{"compound": "trigonal NiMg₂O₃", "space_group": "P3̄m1, no. 164", "system": "(112̄0) surface plane, 8.9-Å-thick slab", "method": "MS-PBEl", "electron affinity [eV]": 3.32}
{"compound": "monoclinic K₂HSBr", "space_group": "P2₁/m, no. 11", "system": "(010) surface plane, 14.4-Å-thick slab", "method": "HSE06", "electron affinity [eV]": 1.47}
{"compound": "monoclinic AuK₅Cl₄", "space_group": "C2/m, no. 12", "system": "(010) surface plane, 6.7-Å-thick slab", "method": "HISS+SOC", "electron affinity [eV]": 1.37}
{"compound": "wolframite-type gallium tantalate", "system": "(010) surface plane, 11.2-Å-thick slab", "method": "r²SCAN", "electron affinity [eV]": 4.14}